First-principles data

PBEsol on r²SCAN geometries run on TiSi in Pnma, No. 62, copper diffusion by exchange with a vacancy, on the Ti site, paired with a V_Ti, axes b < c < a (remark: not checked against measurements) finished: E_b(solute–vacancy), with E_b > 0 for attraction = 0.25 eV
optB86b-vdW on r²SCAN geometries run on NbB2 in P6/mmm, No. 191, tantalum diffusion by exchange with a vacancy, Nb-site substitutional–vacancy pair, vacancy also on the Nb site (remark: not checked against measurements) finished: E_b(solute–vacancy), with E_b > 0 for attraction = 0.06 eV
RPBE on r²SCAN geometries run on IrAl in Pm-3m, No. 221, gold diffusion by exchange with a vacancy, Ir-site substitutional–vacancy pair, vacancy also on the Ir site (remark: not checked against measurements) finished: E_b(solute–vacancy), with E_b > 0 for attraction = 0.00 eV
r²SCAN run on RhSi in Pnma, Au migration by the vacancy mechanism, on Rh's site, paired with a vacancy of Rh, axes b < a < c (remark: not checked against measurements) finished: E_b(solute–vacancy), with E_b > 0 for attraction = 0.34 eV